ordered W<sub>0.5</sub>Mo<sub>0.5</sub>Ni<sub>2</sub> in Pmmm
functional: r²SCAN
absorption of a small sphere in water (400 to 700 nm): 8.2 μm²/μm³
absorption of a small sphere in water (700 to 1350 nm): 3.3 μm²/μm³

Ti<sub>2</sub>Mo<sub>6</sub>Al in C2/m
functional: r²SCAN
absorption of a small sphere in water (400 to 700 nm): 9.6 μm²/μm³
absorption of a small sphere in water (700 to 1350 nm): 3.3 μm²/μm³

Pt5InP in P4/mmm
functional: r²SCAN
absorption of a small sphere in water (400 to 700 nm): 13 μm²/μm³
absorption of a small sphere in water (700 to 1350 nm): 3.0 μm²/μm³

Nb<sub>2</sub>MoRu<sub>5</sub>B<sub>2</sub> in P4/mbm
functional: r²SCAN
absorption of a small sphere in water (400 to 700 nm): 5.6 μm²/μm³
absorption of a small sphere in water (700 to 1350 nm): 2.2 μm²/μm³

Sr2N in P-3m1
functional: r2SCAN+rVV10
absorption of a small sphere in water (400 to 700 nm): 12 μm²/μm³
absorption of a small sphere in water (700 to 1350 nm): 15 μm²/μm³

Zr2Pd2In in P42/mnm
functional: r²SCAN
absorption of a small sphere in water (400 to 700 nm): 14 μm²/μm³
absorption of a small sphere in water (700 to 1350 nm): 4.7 μm²/μm³

Pd<sub>6</sub>Ag<sub>5</sub>Bi in Immm
functional: r²SCAN
absorption of a small sphere in water (400 to 700 nm): 22 μm²/μm³
absorption of a small sphere in water (700 to 1350 nm): 4.9 μm²/μm³

Y3MgIn2 in Cmmm
functional: r²SCAN
absorption of a small sphere in water (400 to 700 nm): 16 μm²/μm³
absorption of a small sphere in water (700 to 1350 nm): 3.6 μm²/μm³

Sc<sub>2</sub>Pd<sub>9</sub>Te in P4/mmm
functional: r²SCAN
absorption of a small sphere in water (400 to 700 nm): 11 μm²/μm³
absorption of a small sphere in water (700 to 1350 nm): 4.9 μm²/μm³

Mg<sub>8</sub>Ag in I4/mmm
functional: r²SCAN
absorption of a small sphere in water (400 to 700 nm): 5.0 μm²/μm³
absorption of a small sphere in water (700 to 1350 nm): 1.4 μm²/μm³

ZrGaAl in Pnma
functional: r²SCAN
absorption of a small sphere in water (400 to 700 nm): 11 μm²/μm³
absorption of a small sphere in water (700 to 1350 nm): 4.3 μm²/μm³

La2RuGe3 in Fmmm
functional: r²SCAN
absorption of a small sphere in water (400 to 700 nm): 14 μm²/μm³
absorption of a small sphere in water (700 to 1350 nm): 5.9 μm²/μm³

HfPdAl<sub>2</sub> in P4/mmm
functional: r²SCAN
absorption of a small sphere in water (400 to 700 nm): 17 μm²/μm³
absorption of a small sphere in water (700 to 1350 nm): 5.0 μm²/μm³

VCo<sub>5</sub> in Cmmm
functional: r²SCAN
absorption of a small sphere in water (400 to 700 nm): 8.9 μm²/μm³
absorption of a small sphere in water (700 to 1350 nm): 3.7 μm²/μm³

Sc<sub>6</sub>Ru<sub>5</sub>Ir in Immm
functional: r²SCAN
absorption of a small sphere in water (400 to 700 nm): 14 μm²/μm³
absorption of a small sphere in water (700 to 1350 nm): 11 μm²/μm³

BaPdGe in P2<sub>1</sub>3
functional: r²SCAN
absorption of a small sphere in water (400 to 700 nm): 18 μm²/μm³
absorption of a small sphere in water (700 to 1350 nm): 6.9 μm²/μm³

MgPd<sub>7</sub>Sb<sub>2</sub>As<sub>2</sub> in I4/mmm
functional: r²SCAN
absorption of a small sphere in water (400 to 700 nm): 17 μm²/μm³
absorption of a small sphere in water (700 to 1350 nm): 3.8 μm²/μm³

Nb<sub>6</sub>IrGa in Pm-3
functional: r²SCAN
absorption of a small sphere in water (400 to 700 nm): 10 μm²/μm³
absorption of a small sphere in water (700 to 1350 nm): 2.6 μm²/μm³

AgTa<sub>4</sub>S<sub>8</sub> in P6<sub>3</sub>/mmc
functional: r²SCAN
absorption of a small sphere in water (400 to 700 nm): 4.7 μm²/μm³
absorption of a small sphere in water (700 to 1350 nm): 9.0 μm²/μm³

B19 MoIr
functional: r²SCAN
absorption of a small sphere in water (400 to 700 nm): 6.2 μm²/μm³
absorption of a small sphere in water (700 to 1350 nm): 4.7 μm²/μm³

BeZrTe in Cmmm
functional: r2SCAN+rVV10
absorption of a small sphere in water (400 to 700 nm): 13 μm²/μm³
absorption of a small sphere in water (700 to 1350 nm): 7.6 μm²/μm³

LaY<sub>2</sub>ScS<sub>4</sub> in P2/m
functional: r²SCAN
absorption of a small sphere in water (400 to 700 nm): 57 μm²/μm³
absorption of a small sphere in water (700 to 1350 nm): 4.8 μm²/μm³

MgCu<sub>9</sub>In<sub>2</sub> in R-3m
functional: r²SCAN
absorption of a small sphere in water (400 to 700 nm): 19 μm²/μm³
absorption of a small sphere in water (700 to 1350 nm): 2.6 μm²/μm³

HfNiGa in P-62m
functional: r²SCAN
absorption of a small sphere in water (400 to 700 nm): 10 μm²/μm³
absorption of a small sphere in water (700 to 1350 nm): 3.7 μm²/μm³